According to LDA, MgSiO3 (Pbcn) has an average electron effective mass of 0.44 m_0. According to PBEsol, tetragonal RbPb2I5 (#140) (at 6 GPa) (remark: doubtful) has an average electron effective mass of 0.32 m_0. At the rVV10 level, hexagonal BN shows an average electron effective mass of 0.55 m_0. At the WC level, tetragonal Cu2CN2 (#139) shows an average electron effective mass of 0.69 m_0. At the PBE level, orthorhombic Ba3Ti2SnO9 (#65) (at 2.5 GPa) (remark: doubtful) shows an average electron effective mass of 1.56 m_0. According to PBE, a free-standing 2D crystal of PtPdS4 has an average electron effective mass of 0.41 m_0. According to PBE, Li5TaO5 (C2/m) (+1.6% uniaxial strain along [100], other dimensions held) (remark: doubtful) has an average electron effective mass of 0.99 m_0. According to PBE+rVV10L, tetragonal PbTi2SnO6 (#123) (remark: doubtful) has an average electron effective mass of 0.66 m_0.